formula  system  theory  remark  G(TS1) − ΣG(isolated reactants) at 25 °C (Si–F bond formation and 2 H transfers) [kJ/mol]
the aqueous cleavage of the Si-Si bond of Si(OH)-Si at a corner of a ten-atom cage cut from silicon and capped with H, as on a (111) face (a cluster model of silicon) by HF  3 further explicit waters, etchant at 1 mol/L, associative path  r2SCAN-D4/SMD//B3LYP-D4  this method missed its lab check; in ωB97M-V/SMD it lies below a neighboring minimum, so is no barrier from that side  54.1